First-principles data

Compound	Symmetry	Case	Method	Remark	Result
otherwise H-terminated Si(001)-2×1	-	band of the bend of SiH bonded to Cl and two Si (the higher in wavenumber of 2 such; one mode per cell) at the reacting site before the step Cl* + H* → HCl(g) (with one atom from each of two neighbouring top atoms that aren't dimerised (SiH-Cl and SiH-H); each site atom also has an outer H), 2.4 nm² surface cell	r²SCAN+rVV10	-	ω_harm 772 cm^-1; harmonic wavenumber with deuterium substituted for hydrogen 565 cm^-1
a-SiO2 surface at a coverage of 4.1 OH/nm²	-	band of the C-C stretch of CH bonded to two C and Hf (the higher in wavenumber of 2 such; 2 modes per cell) at the reacting site after the step O-H* + O-Hf(C5H5)(NMe2)2* → (O)2Hf(C5H5)(NMe2)* + HNMe2 (earlier: HfCp(NMe2)3 binds at O-H and loses NMe2 as HNMe2), 1.5 nm² surface cell	PBEsol	such values missed their lab check in r2SCAN+rVV10; one small patch, and a learned potential made the glass; the product may have lower forms	intensity-weighted mean harmonic frequency 1373 cm^-1
beta-N4Si3	-	interstitial H adjacent to interstitial O (H(i)–O(i)), charge +1, C1 symmetry, local vibrational mode: the 2nd highest of 2, a bend or wag of H across its bond to O	r2SCAN	-	harmonic vibrational wavenumber 1361 cm^-1; harmonic frequency ω with the defect oxygen atom labeled as ¹⁸O instead of ¹⁶O 1356 cm^-1; harmonic wavenumber after ¹⁴N → ¹⁵N isotope substitution at an N site 1.49 Å from the defect O atom 1359 cm^-1
monoclinic HfO2	P21/c	C on O's site next to interstitial H, charge -1, at a 4-fold site of O, C1 symmetry, local vibrational mode: the 2nd highest of 2, a bend or wag of H across its bond to C	PBEsol at r²SCAN's lattice	-	harmonic vibrational wavenumber 1050 cm^-1
AlN (aluminum nitride)	-	Ti substituting for Al adjacent to interstitial H (Ti(Al)–H(i)), charge 0, Cs symmetry, local vibrational mode: the highest of 3, mainly a stretch of Ti-H	r2SCAN	-	harmonic vibrational wavenumber 1831 cm^-1; harmonic wavenumber with deuterium substituted for the hydrogen atom of the defect 1309 cm^-1
α-Al2O3(0001) (hydroxylated, bridging OH: 15.3 nm⁻²)	-	gain peak (mostly the O-H stretch of hydrogen-bonded OH bonded to two Al and Hf; the higher in wavenumber of 2 such) in the infrared difference spectrum (after less before, reacting groups only, field normal to the surface, 20 cm-1 line width) of the step O-H* + HfCl4 → O-HfCl3* + HCl, 1.4 nm² surface cell	r²SCAN+rVV10	such values missed their lab check in r2SCAN+rVV10; the product may have lower forms	ω_harm 3401 cm^-1
wurtzite ZnO	P63mc	N on O's site, charge -1, C3v symmetry, local vibrational mode: the 3rd highest of 3, mostly of atoms other than the defect's N, in a phonon gap	r2SCAN	its lab check passed, but had no case like this	harmonic vibrational wavenumber 279 cm^-1
Ge(100)-(2×1), with one H on each dimer atom	-	band of the antisymmetric deformation of CH3 bonded to Si (6 modes per cell) at the reacting site after the step Ge-H* + SiMe3(NMe2) → Ge-SiMe3* + HNMe2, 1.3 nm² cell	rev-vdW-DF2	the product may have lower forms	intensity-weighted mean harmonic frequency 1399 cm^-1